First-principles data

When CoAgSn4 (space group P4/mmm, no. 123) (on the lattice of CoCuSn4) is calculated with HSE03, the lowest zone-centre optic mode frequency (negative when imaginary) is 74.67 1/cm.

When PbMgS2 (space group R-3m, no. 166) is calculated with DFT-PBEsol, the lowest zone-centre optic mode frequency (negative when imaginary) is 84.54 1/cm.

When AgAlSiS4 (space group I-4, no. 82) (+0.5% biaxial strain in the (001) plane) is calculated with r2SCAN+D4, the lowest zone-centre optic mode frequency (negative when imaginary) is 65.26 1/cm, the mean high-frequency relative permittivity is 4.995, the polarization-averaged long-wavelength refractive index is 2.235 and the signed birefringence (nε − nω) is -0.021.

We ran HISS on ordered ZrSi0.5Ge0.5O4 (space group I-4m2, no. 119) and found that its lowest zone-centre optic mode frequency (negative when imaginary) is 137.3 1/cm.

We ran DFT-PBEsol on Ca4Bi2O (space group I4/mmm) and found that its lowest zone-centre optic mode frequency (negative when imaginary) is 59.15 1/cm.

We ran r2SCAN+D3(BJ) on γ-H4NBr (space group P4/nmm) and found that its lowest zone-centre optic mode frequency (negative when imaginary) is 73.53 1/cm.

We ran EAM (force field) on Ag5Cu3 (space group P4/mmm, no. 123) (+1.5% uniaxial strain along [110]) and found that its lowest zone-centre optic mode frequency (negative when imaginary) is 51.90 1/cm.

We ran SevenNet-0 (machine-learned potential) on CaCdPH (space group P63mc) and found that its lowest zone-centre optic mode frequency (negative when imaginary) is 55.52 1/cm.

When rhombohedral molybdenum disulfide (+3% uniaxial strain along [11-20], other dimensions held) is calculated with SevenNet-0+D3(BJ) (machine-learned potential), the lowest zone-centre optic mode frequency (negative when imaginary) is 226.5 1/cm.

When ordered In0.2Ga0.8As0.2Sb0.8 (space group R3m, no. 160) is calculated with DFT-PBEsol (remark: metallic, and in good metals electrons carry most of the heat; the lattice part leaves out scattering by electrons, so may be too high), the lowest zone-centre optic mode frequency (negative when imaginary) is 28.27 1/cm, the orientation-averaged phonon thermal conductivity at 300 K is 8.761 W m-1 K-1, the phonon thermal conductivity perpendicular to the c-axis at 300 K is 10.10 W m-1 K-1 and the average lattice thermal conductivity of the isotopically pure crystal at 300 K is 8.859 W m-1 K-1.

We ran SevenNet-0 (machine-learned potential) on TaNiSi (space group C2/m, no. 12) and found that its lowest zone-centre optic mode frequency (negative when imaginary) is 81.42 1/cm.

We ran MACE-MPA-0 (machine-learned potential) on Cu2Sb-type manganese aluminum germanide (space group P4/nmm, no. 129) (+1% biaxial strain in the (110) plane) and found that its lowest zone-centre optic mode frequency (negative when imaginary) is 119.0 1/cm.

When ZrTeS4 (space group P2/m) (+3.6% shear strain between [100] and [010]) is calculated with PET-OMat-S+D3(BJ) (machine-learned potential), the lowest zone-centre optic mode frequency (negative when imaginary) is 49.38 1/cm.

We ran DFT (r2SCAN) on ordered CdGe0.5Si0.5P2 (space group I-4, no. 82) (at 3 GPa) and found that its lowest zone-centre optic mode frequency (negative when imaginary) is 63.73 1/cm.

When YCuS2 (space group P3m1, no. 156) is calculated with PET-OMAD-S (machine-learned potential), the lowest zone-centre optic mode frequency (negative when imaginary) is 100.6 1/cm.

We ran MACE-MPA-0 (machine-learned potential) on Ba2BiNbO6 (space group C2/m, no. 12) and found that its lowest zone-centre optic mode frequency (negative when imaginary) is 38.00 1/cm.

When MgZr2Rh (space group P4mm) (at 6 GPa) is calculated with DFT (r2SCAN), the lowest zone-centre optic mode frequency (negative when imaginary) is 135.4 1/cm.

We ran DFT-PBEsol on Ir2CuZn (space group P4mm, no. 99) (+1.5% uniaxial strain along [100]) and found that its lowest zone-centre optic mode frequency (negative when imaginary) is 114.2 1/cm.

When Ba6Sr2MgCa3 (space group Imm2, no. 44) (+1.5% uniaxial strain along [100]) is calculated with DFT-PBEsol, the lowest zone-centre optic mode frequency (negative when imaginary) is 20.06 1/cm.

When copper metavanadate (CuV2O6) (space group P-1, no. 2) is calculated with DFT-PBEsol, the lowest zone-centre optic mode frequency (negative when imaginary) is 99.49 1/cm.

We ran HISS on Co2HfSi2 (space group I4/mmm, no. 139) (-1% biaxial strain in the (110) plane) and found that its lowest zone-centre optic mode frequency (negative when imaginary) is 145.8 1/cm.

We ran DFT-PBEsol on CdTl4P4S (space group R3m, no. 160) and found that its lowest zone-centre optic mode frequency (negative when imaginary) is 24.94 1/cm.

When rubidium tetrachlorozincate (Rb2ZnCl4) (space group I4/mmm, no. 139) (on the lattice of Rb2CdCl4) is calculated with DFT-PBEsol, the lowest zone-centre optic mode frequency (negative when imaginary) is -74.65 1/cm, the mean high-frequency relative permittivity is 2.792, the polarization-averaged long-wavelength refractive index is 1.671 and the signed birefringence (nε − nω) is -0.068.

We ran DFT (LDA) on niobium monoxide (NbO) (space group Pm-3m, no. 221) and found that its lowest zone-centre optic mode frequency (negative when imaginary) is 172.5 1/cm.